First-principles data

With r²SCAN, we obtain for CaLaPt8B2 [P6/mmm] an avg. Bader vol. (Ca) of 13.9 Å3, an avg. Bader vol. (La) of 18.7 Å3, an avg. Bader vol. (Pt) of 19.2 Å3 and an avg. Bader vol. (B) of 6.3 Å3.

Calculations on RhPd4 [R-3m] with r²SCAN yield a V/N of 14.8 Å³/atom.

Calculations on BiGaOSc<sub>4</sub> [Cmcm] with r²SCAN yield an electronic density of states N(E<sub>F</sub>) with SO coupling of 0.56 per eV per atom.

Calculations on Cs<sub>2</sub>I<sub>5</sub>MgRb [Immm] with r²SCAN+rVV10 yield a V/N of 47.3 Å³/atom.

Calculations on C<sub>2</sub>NaO<sub>6</sub>Ru [R-3] with r²SCAN yield a formation energy relative to the convex hull of 1 meV atom⁻¹, an E<sub>coh</sub> per atom of 5.42 eV/atom and a ρ of 3.90 g/cm³.

Calculations on AgScZn<sub>14</sub> [Amm2] with r²SCAN yield a mean Bader effective charge Q<sub>B</sub> of Sc of 1.44 e, a mean Bader effective charge Q<sub>B</sub> of Ag of -0.48 e and a mean Bader effective charge Q<sub>B</sub> of Zn of -0.07 e.

With r²SCAN+rVV10, we obtain for Br<sub>2</sub>ClCs<sub>3</sub> [Immm] a formation energy of -2.11 eV/atom.

With r²SCAN+rVV10, we obtain for Ba<sub>2</sub>IrNPt [P4/mmm] an occupation n_5p per Ba atom of 6.0, an occupied Ba 5p band center relative to the Fermi level of -13.07 eV, an occupation n_5d per Ir atom of 7.7, an occupied Ir 5d band center relative to the Fermi level of -2.53 eV, an occupation n_5d per Pt atom of 9.5 and an occupied Pt 5d band center relative to the Fermi level of -1.59 eV.

With r²SCAN + SOC, we obtain for Br<sub>2</sub>F<sub>4</sub>TiTl<sub>2</sub> [I4/mmm] a valence-band spin splitting Δ<sub>v</sub> of 0.00 meV, a valence-band linear Rashba/Dresselhaus spin-splitting coefficient of 0.00 eV Å, a spin splitting of the conduction band of 0.00 meV and a spin-splitting parameter α of the conduction band of 0.00 eV Å.

Calculations on IrKO<sub>3</sub> [Pn-3] with r²SCAN yield a K/μ of 2.14, a v<sub>l</sub> of 5.03 km s⁻¹, a transverse wave speed c<sub>T</sub> of 2.70 km s⁻¹, a mean sound velocity v<sub>m</sub> of 3.02 km s⁻¹, a T<sub>D</sub> of 372 K and a minimum lattice thermal conductivity of 1.0 W m-1 K-1.

With r²SCAN + SOC, we obtain for Br<sub>4</sub>HgMg [R-3m] a valence-band spin splitting Δ<sub>v</sub> of 0.00 meV, a valence-band linear Rashba/Dresselhaus spin-splitting coefficient of 0.00 eV Å, a spin splitting of the conduction band of 0.00 meV and a spin-splitting parameter α of the conduction band of 0.00 eV Å.

Calculations on G-phase Ni<sub>16</sub>Si<sub>7</sub>Zr<sub>6</sub> with r²SCAN yield an avg. Bader vol. (Zr) of 13.8 Å3, an avg. Bader vol. (Ni) of 12.5 Å3 and an avg. Bader vol. (Si) of 12.4 Å3.

With r²SCAN, we obtain for Ag<sub>2</sub>IrLa<sub>6</sub> [P2<sub>1</sub>/c] a V/N of 33.1 Å³/atom.

Calculations on PdV2S4 [P-1] with r²SCAN yield a bulk modulus of 67 GPa.

With r²SCAN, we obtain for Fe<sub>3</sub>GeZn [R-3m] a formation energy of 0.08 eV/atom.

With r²SCAN, we obtain for RuY<sub>2</sub>Zn<sub>6</sub> [P-3m1] a shear modulus G of 22.8 GPa, an elastic modulus (E) of 63.5 GPa, a Poisson ratio of 0.39, a ρ of 7.12 g/cm³, a modulus of hydrostatic compression of 95.2 GPa and an A^U of 18.